Simulation summary

monoclinic Ga2O3, In(Ga)-v(Ga), charge -1, spin 1, on the Ga site with 4 O at a mean 1.84 Å and the Ga site with 6 O at a mean 2.00 Å, about Cs symmetry, nucleus: Ga with 6 O at 1.92 to 2.10 Å, 8.52 Å from the atom with the most spin, mean of 2 alike by DD-PBE0 on HSE06 geometries (remark: the isotropic part lacks core polarization) -> isotropic hf interaction constant a of ⁶⁹Ga -43.5 MHz, dipolar hyperfine coupling T(⁶⁹Ga) (A∥ = A_iso + 2T) -0.22 MHz
wurtzite GaN in P6_3mc, hexagonal, Mg(Ga)-Zn(Ga), charge -1, spin 1/2, about C1 symmetry, nucleus: Ga with 4 N at 1.92 to 1.96 Å, 3.64 Å from the atom with the most spin by DD-PBE0 on HSE06 geometries (remark: the isotropic part lacks core polarization) -> isotropic hf interaction constant a of ⁶⁹Ga -23.3 MHz, dipolar hyperfine coupling T(⁶⁹Ga) (A∥ = A_iso + 2T) 0.48 MHz
zincblende GaP in F-43m, cubic, Sb(Ga), charge -1, spin 1/2, about C3v symmetry, nucleus: Ga with 4 P at 2.36 Å, 8.34 Å from the atom with the most spin, mean of 3 alike by DD-PBE0 on HSE06 geometries (remark: the isotropic part lacks core polarization) -> isotropic hf interaction constant a of ⁶⁹Ga 40.7 MHz, dipolar hyperfine coupling T(⁶⁹Ga) (A∥ = A_iso + 2T) 1.30 MHz
zinc-blende GaAs in F-43m, Be on Ga's site next to a vacancy of As, charge +1, spin 1/2, about Cs symmetry, nucleus: Ga with 3 As at 2.45 to 2.46 Å, with the most spin by r2SCAN on HSE06 geometries (remark: this charge is never the stable one; the isotropic part lacks core polarization; in a test radical the isotropic part was over 25% off the all-electron value) -> isotropic hf interaction constant a of ⁶⁹Ga 834 MHz, dipolar hyperfine coupling T(⁶⁹Ga) (A∥ = A_iso + 2T) 73.2 MHz